Calculated properties

reaction Rh(CH2CHCHCH2)(Cp)* → Rh(CH2CHCHCH)(Cp)* + H* on Rh(111) precovered with 7.6 CO per nm², supercell area of 1.57 nm² by harmonic transition-state theory on r2SCAN+rVV10//rev-vdW-DF2 (remark: the same calculation in rev-vdW-DF2 missed its lab check on clean surfaces' barriers; an adsorbate's ring lies on the surface, and has nearly left its metal; only an estimate, as no saddle converged; the slab's lower magnetic state isn't used; may be too fast, as any rise to the separated fragments isn't counted) → log10 of the forward rate coefficient in s⁻¹ at 200 °C 4.2, log10 of the forward rate coefficient in s⁻¹ at 300 °C 5.8, log10 of the forward rate coefficient in s⁻¹ at 400 °C 7.0
the reaction Ir(EtCp)(chd)* → Ir(cyclo[C(CHCH3)CHCHCHCH])(chd)* + H* on Ir(211) precovered with 7.7 NH per nm², 1.82 nm² cell, chd: 1,3-cyclohexadiene by harmonic transition-state theory on RPBE//rev-vdW-DF2 (remark: an adsorbate's ring lies on the surface, and has nearly left its metal; may be too fast, as any rise to the separated fragments isn't counted; the reactant is unbound in this method, so this means little) → log10 of the forward rate coefficient in s⁻¹ at 200 °C 1.9, log10 of the forward rate coefficient in s⁻¹ at 300 °C 3.9, log10 of the forward rate coefficient in s⁻¹ at 400 °C 5.3
the reaction Ru(dmbd)(CO)3* → Ru(CH3C(CH2)C(CH2)CH2)(CO)3* + H* on Ru(10-15) precovered with 5.9 O per nm², 1.69 nm² cell, dmbd: 2,3-dimethylbutadiene by harmonic transition-state theory on optB88-vdW//rev-vdW-DF2 (remark: the same calculation in rev-vdW-DF2 missed its lab check on clean surfaces' barriers; the barrier may be too high, as the path starts above the reactants' lowest state; the layer rearranges into a higher form than its reference, and a lower one may exist; the search may have missed a lower arrangement of the layer; may be too fast, as any rise to the separated fragments isn't counted) → log10 of the forward rate coefficient in s⁻¹ at 200 °C 0.4, log10 of the forward rate coefficient in s⁻¹ at 300 °C 2.5, log10 of the forward rate coefficient in s⁻¹ at 400 °C 4.0, log10(s_r) at 300 °C, with s_r the reactive sticking coefficient without blocking by the layer 0.0
the reaction HCHO* → CH2* + O* on Mo(110) precovered with 1.8 CH2CHCHCH2 per nm², 1.12 nm² cell by harmonic transition-state theory on RPBE//rev-vdW-DF2 (remark: the layer has a lower arrangement that the search missed) → log10 of the forward rate coefficient in s⁻¹ at 200 °C 8.5, log10 of the forward rate coefficient in s⁻¹ at 300 °C 9.3, log10 of the forward rate coefficient in s⁻¹ at 400 °C 9.9, log10 of the reverse rate coefficient in s⁻¹ per surface site at 300 °C, for unit coverages of the reacting species -4.9